DFT results

[GGA-PBEsol] NbTi₂Te₄ (space group C2/m, no. 12), (001) biaxial strain, ε = +1.5%: DOS near EF (about ±0.2 eV) = 0.840 states/eV per atom, spin polarization ratio near the Fermi energy = 4.32 %, highest spin moment of any atom = 0.341 μB, strain energy per atom = 3.719 meV atom⁻¹, mean in-plane stress σ∥ (positive = tensile) = 2.013 GPa
[mBEEF] Zn₂SnPbS₄ (space group R3m, no. 160) (remark: doubtful: it includes the strain energy of another functional's geometry): E_form = -0.39 eV/atom
[SevenNet-l3i5 (machine-learned potential)] SnCuAg₂Se₄ (space group I-4, no. 82): C44 = 16.29 GPa, ν_VRH = 0.392, vL (polycrystal) = 3.417 km/s, aggregate shear-wave velocity VS = 1.441 km/s, Debye temperature ΘD from the average sound velocity = 162.7 K
[r²SCAN+D3(BJ)] C₁₂H₁₀Cl₂ZnN₂O₄ (space group P-1, no. 2), uniaxial [100] strain of -3% (remark: doubtful: the cell isn't fully relaxed): V/N = 10.1 Å³ per atom
[HSE06] Ag3Ga2 (space group C2/m): E_form = 0.07 eV/atom
[PBEsol+DMFT] GaNi₂Y (space group P6₃/mmc, no. 194): long-time d-shell moment in the paramagnet (maximum over sites) = 0.050 μB, largest instantaneous d-shell moment m_inst = 0.990 μB, mass enhancement factor = 1.170
[PET-OMat-S (machine-learned potential)] GaIn₅P₄Sb₂ (space group Cm, no. 8), (001) biaxial strain, ε = +0.8%: strain energy per atom = 1.038 meV atom⁻¹, mean in-plane stress σ∥ (positive = tensile) = 0.695 GPa
[r²SCAN+SOC] blue gold (In₂Au), [001]–[110] shear strain: +1.8% (remark: doubtful: the k-mesh, or the interpolation on it, may be too coarse): DOS near EF (about ±0.2 eV) = 0.327 states/eV per atom, average Fermi velocity = 11.45 10⁵ m/s
[PET-OMAD-S (machine-learned potential)] ordered In₀.₅Al₀.₅Sb (space group R3m, no. 160), (0001) biaxial strain, ε = -2%: lowest optical phonon frequency at Γ (imaginary shown as negative) = 37.56 1/cm
[r²SCAN] ordered Mo₀.₅W₀.₅N (space group P-6m2, no. 187), 20 GPa: V/N = 9.7 Å³ per atom
[r²SCAN] Sn₄ZnAlIn₄Mg₂ (space group I222, no. 23), (010) biaxial strain, ε = -1.5% (remark: doubtful): strain energy per atom = 3.602 meV atom⁻¹
[rev-vdW-DF2] 2H-NbS₂ (space group P6₃/mmc, no. 194), uniaxial [11-20] strain of +2%: DOS near EF (about ±0.2 eV) = 0.921 states/eV per atom, strain energy per atom = 3.433 meV atom⁻¹, uniaxial stress σ (positive in tension) = 2.971 GPa